First-principles data

When Zr5Ge3O (P-31m) is calculated with r²SCAN, the cell parameter a is 8.003 angstrom and the c-axis length is 5.618 angstrom.
When InSb3Se2Te4 (No. 6) is calculated with r2SCAN+D3(BJ), the computed energy gap is 0.42 eV.
When a (110) film of Y4PtIn3 (about 10 Å thick (on the ordered crystal's own axes)) is calculated with GGA-PBEsol, the N(E) within ~0.2 eV of EF is 0.748 states/eV per atom.
When MgSc2Co (No. 123) is calculated with DFT-LDA (remark: doubtful), the average band velocity magnitude at EF is 2.994 10⁵ m/s.
When Ca substituting for Pd in PdSe2 (Pa-3) (1 in 8) is calculated with MACE-MPA-0 (machine-learned potential), the substitutional energy is -2.21 eV.
We ran r²SCAN on Li on the Cu site (site 1 of 2) in enargite-type Cu3SbS4 (1 out of 12) and found that its cell parameter a is 7.583 angstrom, its b-axis length is 6.559 angstrom, its c-axis length is 6.279 angstrom, its mean distance between the dopant and its 4 nearest neighbours is 2.415 angstrom and its volumetric strain based on volume per atom is 0.870 %.
When a thin (0001)-oriented layer of Cu3Sn (~8 Å thick, outermost Sn replaced by Al) is calculated with r²SCAN, the N(E) within ~0.2 eV of EF is 0.450 states/eV per atom.
We ran HSE on a neutral N interstitial in Ti3Si2 (P4/mbm) (30-atom cell) and found that its N(E) within ~0.4 eV of EF is 0.445 states/eV per atom.